Computed values

Task: estimate the binary-encounter-Bethe (BEB) theory on G0W0 levels//ωB97X-D3(BJ) result for gaseous ScI (name: scandium monoiodide) (remark: not checked against measurements; a ground state's spin is unsure).
Answer: total electron-impact ionization cross section at 8 eV 0.453 Å², total electron-impact ionization cross section at 10 eV 1.45 Å², total electron-impact ionization cross section at 12 eV 3.30 Å², total electron-impact ionization cross section at 15 eV 5.62 Å², total electron-impact ionization cross section at 20 eV 8.12 Å² and total electron-impact ionization cross section at 30 eV 10.5 Å²

Task: estimate the binary-encounter-Bethe (BEB) theory on G0W0 levels//ωB97X-D3(BJ) result for gaseous OsH (name: osmium monohydride) (remark: not checked against measurements).
Answer: total electron-impact ionization cross section at 8 eV 0.0798 Å², total electron-impact ionization cross section at 10 eV 0.632 Å², total electron-impact ionization cross section at 12 eV 1.57 Å², total electron-impact ionization cross section at 15 eV 3.05 Å², total electron-impact ionization cross section at 20 eV 4.92 Å² and total electron-impact ionization cross section at 30 eV 6.92 Å²